Computed values

Q: What does r²SCAN give for ZrAuIn (F-43m)?
A: The modulus of elasticity in shear is 55.9 GPa, the Young's modulus is 145 GPa, the Poisson's ratio is 0.30, the D_calc is 9.90 g cm⁻³, the modulus of hydrostatic compression is 119 GPa and the universal anisotropy index A^U is 0.16.

When In2Te3 (sphalerite, F-43m) is measured, the density is 5.8 g/cm³ (high-temperature form).
Task: estimate the r²SCAN+rVV10 result for In2Te3 (Imm2).
Answer: modulus of elasticity in shear 13.7 GPa, Young's modulus 34.8 GPa, Poisson's ratio 0.27, D_calc 5.65 g cm⁻³, modulus of hydrostatic compression 24.7 GPa and universal anisotropy index A^U 1.3

Task: estimate the r²SCAN result for KSrAsO4·8H2O (I41md).
Answer: modulus of elasticity in shear 15.0 GPa, Young's modulus 40.1 GPa, Poisson's ratio 0.34, D_calc 2.29 g cm⁻³, modulus of hydrostatic compression 40.3 GPa and universal anisotropy index A^U 0.41

Q: What does r²SCAN give for tetragonal Pt3CoFe4 (I4/mmm)?
A: The modulus of elasticity in shear is 64.5 GPa, the Young's modulus is 175 GPa, the Poisson's ratio is 0.36, the D_calc is 13.5 g cm⁻³, the modulus of hydrostatic compression is 203 GPa and the universal anisotropy index A^U is 0.45.

Task: estimate the r²SCAN result for ZnPtTaO6 (P42nm).
Answer: modulus of elasticity in shear 70.9 GPa, Young's modulus 191 GPa, Poisson's ratio 0.34, D_calc 8.86 g cm⁻³, modulus of hydrostatic compression 201 GPa and universal anisotropy index A^U 2.2

Q: What does r²SCAN+rVV10 give for orthorhombic Bi2PdK2 (Cmcm)?
A: The modulus of elasticity in shear is 10.6 GPa, the Young's modulus is 27.0 GPa, the Poisson's ratio is 0.27, the D_calc is 6.00 g cm⁻³, the modulus of hydrostatic compression is 19.6 GPa and the universal anisotropy index A^U is 0.53.

Task: estimate the r²SCAN result for tetragonal Zn2Rh3 (P4/mmm).
Answer: modulus of elasticity in shear 84.5 GPa, Young's modulus 224 GPa, Poisson's ratio 0.32, D_calc 10.9 g cm⁻³, modulus of hydrostatic compression 210 GPa and universal anisotropy index A^U 1.6

Task: estimate the r²SCAN result for rhombohedral Au6Mg8Sc (R-3).
Answer: modulus of elasticity in shear 31.3 GPa, Young's modulus 82.6 GPa, Poisson's ratio 0.32, D_calc 7.80 g cm⁻³, modulus of hydrostatic compression 75.6 GPa and universal anisotropy index A^U 0.19

Task: estimate the r²SCAN+rVV10 result for trigonal InSb3F18 (P-3c1).
Answer: modulus of elasticity in shear 15.7 GPa, Young's modulus 38.6 GPa, Poisson's ratio 0.23, D_calc 4.65 g cm⁻³, modulus of hydrostatic compression 23.7 GPa and universal anisotropy index A^U 0.07

Task: estimate the r²SCAN result for tetragonal CuLaCa2Sr (P4/mmm).
Answer: modulus of elasticity in shear 14.2 GPa, Young's modulus 35.7 GPa, Poisson's ratio 0.26, D_calc 3.18 g cm⁻³, modulus of hydrostatic compression 24.3 GPa and universal anisotropy index A^U 0.16

Q: What does r²SCAN+rVV10 give for SeOF2 (Pca21)?
A: The modulus of elasticity in shear is 7.5 GPa, the Young's modulus is 19.3 GPa, the Poisson's ratio is 0.29, the D_calc is 3.59 g cm⁻³, the modulus of hydrostatic compression is 15.6 GPa and the universal anisotropy index A^U is 1.7.

Q: What does r²SCAN give for YPd2Si (Pnma)?
A: The modulus of elasticity in shear is 51.9 GPa, the Young's modulus is 138 GPa, the Poisson's ratio is 0.33, the D_calc is 7.82 g cm⁻³, the modulus of hydrostatic compression is 135 GPa and the universal anisotropy index A^U is 0.17.

Q: What does r²SCAN give for rhombohedral PtPd6CaSr2B2 (R-3m)?
A: The modulus of elasticity in shear is 48.0 GPa, the Young's modulus is 126 GPa, the Poisson's ratio is 0.31, the D_calc is 8.62 g cm⁻³, the modulus of hydrostatic compression is 110 GPa and the universal anisotropy index A^U is 0.48.

Q: What does r²SCAN give for monoclinic Ta2Si2O12S (Cc)?
A: The modulus of elasticity in shear is 40.9 GPa, the Young's modulus is 105 GPa, the Poisson's ratio is 0.28, the D_calc is 4.26 g cm⁻³, the modulus of hydrostatic compression is 60.2 GPa and the universal anisotropy index A^U is 2.3.

Task: estimate the r²SCAN result for tetragonal InZr4Si (P4/mcc).
Answer: modulus of elasticity in shear 67.2 GPa, Young's modulus 168 GPa, Poisson's ratio 0.25, D_calc 6.64 g cm⁻³, modulus of hydrostatic compression 112 GPa and universal anisotropy index A^U 0.35

Task: estimate the r²SCAN result for MgPt3B (R-3m).
Answer: modulus of elasticity in shear 63.0 GPa, Young's modulus 168 GPa, Poisson's ratio 0.33, D_calc 14.1 g cm⁻³, modulus of hydrostatic compression 161 GPa and universal anisotropy index A^U 0.88

Q: What does r²SCAN+rVV10 give for Eu2Cd2As3 (C2/m)?
A: The modulus of elasticity in shear is 32.9 GPa, the Young's modulus is 82.3 GPa, the Poisson's ratio is 0.25, the D_calc is 7.22 g cm⁻³, the modulus of hydrostatic compression is 54.5 GPa and the universal anisotropy index A^U is 0.32.

Q: What does r²SCAN+rVV10 give for triclinic C13H14ClN5 (P-1)?
A: The modulus of elasticity in shear is 5.7 GPa, the Young's modulus is 14.8 GPa, the Poisson's ratio is 0.31, the D_calc is 1.55 g cm⁻³, the modulus of hydrostatic compression is 11.8 GPa and the universal anisotropy index A^U is 3.4.

Q: What does r²SCAN give for orthorhombic CrAsS (Pca21)?
A: The modulus of elasticity in shear is 67.1 GPa, the Young's modulus is 164 GPa, the Poisson's ratio is 0.22, the D_calc is 5.02 g cm⁻³, the modulus of hydrostatic compression is 99.5 GPa and the universal anisotropy index A^U is 0.16.

Q: What does r²SCAN give for Ca3WN3 (Cmcm)?
A: The modulus of elasticity in shear is 52.9 GPa, the Young's modulus is 132 GPa, the Poisson's ratio is 0.25, the D_calc is 4.97 g cm⁻³, the modulus of hydrostatic compression is 84.7 GPa and the universal anisotropy index A^U is 0.25.

Q: What does r²SCAN+U give for triclinic SnIn2FeO6 (P1)?
A: The modulus of elasticity in shear is 60.3 GPa, the Young's modulus is 162 GPa, the Poisson's ratio is 0.34, the D_calc is 6.80 g cm⁻³, the modulus of hydrostatic compression is 166 GPa and the universal anisotropy index A^U is 0.21.

Task: estimate the r²SCAN+U result for tetragonal Li2VO9S2 (I4cm).
Answer: modulus of elasticity in shear 26.9 GPa, Young's modulus 67.7 GPa, Poisson's ratio 0.26, D_calc 2.68 g cm⁻³, modulus of hydrostatic compression 38.1 GPa and universal anisotropy index A^U 3.0

Q: What does r²SCAN give for Y6InAl (P4/mmm)?
A: The modulus of elasticity in shear is 31.7 GPa, the Young's modulus is 78.3 GPa, the Poisson's ratio is 0.23, the D_calc is 4.96 g cm⁻³, the modulus of hydrostatic compression is 49.1 GPa and the universal anisotropy index A^U is 0.08.

Q: What does r²SCAN+rVV10 give for rhombohedral ordered LaSb0.5P0.5 (R-3m)?
A: The modulus of elasticity in shear is 39.1 GPa, the Young's modulus is 97.9 GPa, the Poisson's ratio is 0.25, the D_calc is 5.76 g cm⁻³, the modulus of hydrostatic compression is 66.3 GPa and the universal anisotropy index A^U is 1.0.

Q: What does r²SCAN give for triclinic IrAgO4 (P-1)?
A: The modulus of elasticity in shear is 37.0 GPa, the Young's modulus is 98.1 GPa, the Poisson's ratio is 0.32, the D_calc is 8.23 g cm⁻³, the modulus of hydrostatic compression is 77.5 GPa and the universal anisotropy index A^U is 2.2.

Q: What does r²SCAN+rVV10 give for monoclinic C14H12N2O6Zn (C2/c)?
A: The modulus of elasticity in shear is 9.9 GPa, the Young's modulus is 26.7 GPa, the Poisson's ratio is 0.35, the D_calc is 1.91 g cm⁻³, the modulus of hydrostatic compression is 28.4 GPa and the universal anisotropy index A^U is 3.7.

Task: estimate the r²SCAN result for SmScO3 (Pnma).
Answer: modulus of elasticity in shear 89.4 GPa, Young's modulus 230 GPa, Poisson's ratio 0.28, D_calc 6.37 g cm⁻³, modulus of hydrostatic compression 176 GPa and universal anisotropy index A^U 0.08

Task: estimate the r²SCAN+rVV10 result for monoclinic BaSb2 (P21/m).
Answer: modulus of elasticity in shear 18.5 GPa, Young's modulus 47.0 GPa, Poisson's ratio 0.27, D_calc 5.97 g cm⁻³, modulus of hydrostatic compression 32.6 GPa and universal anisotropy index A^U 1.1

Q: What does r²SCAN give for tetragonal Cu3Pt4Sb (I4/mmm)?
A: The modulus of elasticity in shear is 59.2 GPa, the Young's modulus is 162 GPa, the Poisson's ratio is 0.37, the D_calc is 15.6 g cm⁻³, the modulus of hydrostatic compression is 203 GPa and the universal anisotropy index A^U is 0.62.

Task: estimate the r²SCAN+U result for Zn9Mn3(PO4)8 (P-1).
Answer: modulus of elasticity in shear 29.9 GPa, Young's modulus 79.7 GPa, Poisson's ratio 0.33, D_calc 3.85 g cm⁻³, modulus of hydrostatic compression 72.6 GPa and universal anisotropy index A^U 0.75

Q: What does r²SCAN give for rhombohedral ZrTl3F7 (R3m)?
A: The modulus of elasticity in shear is 9.6 GPa, the Young's modulus is 26.2 GPa, the Poisson's ratio is 0.36, the D_calc is 6.69 g cm⁻³, the modulus of hydrostatic compression is 31.5 GPa and the universal anisotropy index A^U is 2.6.

Q: What does r²SCAN give for tetragonal AlSr3HO4 (I4/mcm)?
A: The modulus of elasticity in shear is 60.3 GPa, the Young's modulus is 149 GPa, the Poisson's ratio is 0.23, the D_calc is 4.65 g cm⁻³, the modulus of hydrostatic compression is 91.6 GPa and the universal anisotropy index A^U is 0.25.